Simulation summary

According to r2SCAN with half a core hole, an O atom (neighbours Ga at 1.85 Å (which has 4 O), Ga at 1.87 Å (4 O), Zn at 1.96 Å (4 O)) in amorphous InGaZnO4 of low density (5.53 g/cm³) (defect-free, quenched sample 4, 1 eV broadening, energy scale calibrated to ZnO's measured peak) (remark: such values missed their lab check; a learned potential made the glass) has an oxygen K-edge XAS onset (0.25 Mb cross-section threshold) of 532.62 eV, an O K-edge XAS centroid (528–548 eV) of 539.28 eV, a 1st peak energy in O K-XANES (of 3 peaks) of 536.1 eV, an energy of the 2nd of 3 peaks in the O K-edge XANES of 538.1 eV and a hν at O K-edge XAS peak 3 of 3 of 540.6 eV.

According to rev-vdW-DF2, cyclo[CH(Si)CHCHCHCH] adsorbed on Si-terminated tetragonal WSi2(112) (remark: some starts fell apart, so it may be short-lived) has a net Bader charge of the adsorbate of -0.97 e, a ΔΦ (after minus before adsorption) at one adsorbate per 1.24 nm² of -0.50 eV and a harmonic ν$_{max}$ of the adsorbate of 3096 1/cm.

At the r2SCAN + Landauer transport level, the MnP-type NiSi 77° (1 0 0)/(3 $\bar{2}$ 6) asymmetric GB (remark: this method missed its lab check on pure metals' clean boundaries; a form of nearly equal energy has another resistance; may not be converged) shows an AR of 2.34 fΩ m², an average electron reflection coefficient, incident from the (1 0 0) grain of 60.8 %, an average electron reflection coefficient, incident from the (3 $\bar{2}$ 6) grain of 56.3 % and a Landauer conductance per unit area of 0.2505 ×10¹⁵ S/m².

At the harmonic transition-state theory on RPBE//rev-vdW-DF2 level, dissociation of adsorbed SiHF$_{3}$ into SiF$_{3}$* and H* on Si-terminated C54 TiSi$_{2}$(111) (remark: a pose with a barely broken bond is lower; DFT didn't follow the whole path) shows a lg(k$_{fwd}$/s⁻¹) at 200 °C of 5.2, a lg(k$_{fwd}$/s⁻¹) at 300 °C of 6.2 and a lg(k$_{fwd}$/s⁻¹) at 400 °C of 6.9.

At the r2SCAN-D4//ωB97X-D3(BJ) level, the gas-phase ion-pair dissociation e⁻ + Mo(O)HCl → MoOCl⁺ + H⁻ + e⁻ (remark: not checked against measurements) shows a thermochemical threshold at 0 K of 10.57 eV.

At the HSE06 (partly with r2SCAN force constants) + T-matrix and Boltzmann transport level, the Ga vacancy in monoclinic gallium oxide (-3 charge state, tetrahedrally coordinated Ga site, defect density 1×10^20 cm^-3, without phonon-carrier scattering, cell with b < c < a) (remark: the same calculation in r2SCAN missed its lab check on dopants that give free carriers; the defect's scattering is probably a little low; the change in the bonds probably reaches beyond the atoms calculated; a lower structure may have been missed; this charge state may not be the stable one) shows a κ$_{ph}$ (∥ a, 300 K) of 9.50 W/m·K, a phonon thermal conductivity in the b direction at 300 K of 14.0 W/m·K and a κ$_{lat}$ normal to the ab plane at 300 K of 12.2 W/m·K.

According to RPBE on r2SCAN geometries, glide on (001) with slip vector 1/2[110] in Pd (palladium) (space group Fm$\bar{3}$m, no. 225) (remark: not checked against measurements) has an unstable stacking-fault energy, relaxed only along the normal of 625 mJ/m².

According to RPBE//rev-vdW-DF2, TaF$_{5}$* dissociation to TaF$_{4}$* + F* over ε-TaN(10$\bar{1}$1) with N termination (remark: this method puts whole depositions too far uphill) has a reaction energy with each species adsorbed separately of -1.01 eV.

According to PBEsol on HSE06 geometries, a pair made of H in an interstitial position and a Si-site vacancy in 3C-silicon carbide (3C polytype, charge -1, spin 1, about C3v symmetry, nucleus: C with 3 Si at 1.83 Å, with the most spin, mean of 3 alike) has a ¹³C Fermi contact term a of 48.0 MHz, a b(¹³C) (where A∥ = a + 2b) of 20.3 MHz and a ∫(ρ↑ − ρ↓) dV over the atom's Voronoi cell of 0.467 electrons.

According to ωB97M-V//ωB97X-D3(BJ), gaseous RuBr (name: ruthenium monobromide) (remark: not checked against measurements; includes a large, rough spin-orbit shift; not a one-electron transition, so may not be a spectrum's first strong band) has a vertical electron affinity of 1.20 eV and a vertical detachment energy of the anion of 1.33 eV.

At the PBEsol level, CaNi$_{2}$Ge$_{2}$ (space group I4/mmm, no. 139) (structure optimized with r2SCAN) shows a ballistic conductance per unit area across the (001) plane of 0.648 ×10¹⁵ S/m², a ballistic conductance per unit area across the (100) plane of 0.800 ×10¹⁵ S/m², a ballistic conductance per unit area across the (110) plane of 0.778 ×10¹⁵ S/m², a ballistic conductance per unit area across the (101) plane of 0.805 ×10¹⁵ S/m² and a ballistic conductance per unit area across the (111) plane of 0.791 ×10¹⁵ S/m².

At the DD-r2SCAN level, Pt replacing Si in quartz (silica) (space group P3$_{2}$21, no. 154) (most stable configuration of each charge state) (remark: the spin is unsure; not checked against measurements) shows a (+/0) defect level above the top of the valence band of 2.58 eV, a pressure coefficient of the energy separation from the VBM up to the (+1/0) level of 172 meV/GPa and a linear pressure coefficient of E$_{CBM}$ − ε(+1/0) of -43 meV/GPa.